We ran r²SCAN on an O atom (bonded to 1 In, 1 Ga and 1 Zn; 2.97 Å from the defect) at an O vacancy holding two H (charge 0; as two H on metals; the missing O was bonded to 1 In, 1 Ga and 2 Zn; nearest metals Zn at 1.9 Å, Zn at 2.0 Å, In at 2.2 Å, Ga at 2.3 Å and Ga at 3.6 Å) in a-InGaZnO (In:Ga:Zn = 1:4:1) (remark: such values missed their lab check; a learned potential made the glass; includes a lasting rearrangement of the glass) and found that its quadrupole coupling C_Q of ¹⁷O is 5.34 MHz and its field-gradient asymmetry η is 0.39.
We ran HSE06 on Ge dangling bond with two Ge and one O back bonds near the Ge(001)/SiO2 interface (0.6 Å into the Ge from interface 1, total charge 0, reaction: Ge• + HF → Ge-F + H) (remark: one path at one site in one model; not checked against measurements) and found that its reaction energy from separated reactants to separated products is 1.07 eV.